DFT results

We ran PBE+D3(BJ) on monoclinic ordered W1.5Mo0.5S3O (#8) and found that its electron effective mass is 0.90 m_0.
When tetragonal KCdSb (#129) is calculated with r²SCAN, the formation energy is -0.52 eV/atom.
We ran GGA-PBEsol on the (100) face of rutile vanadium dioxide (4.5 Å thick film) and found that its surface energy is 0.83 J/m².
When a substitutional Ge impurity at the In site (site 2 of 3) in trigonal ordered In0.75Ga0.25Se0.75S0.25 (#156) (1 of 12 replaced) is calculated with DFT-LDA (remark: doubtful: it includes the strain energy of another functional's geometry), the energy of substitution is 1.29 eV.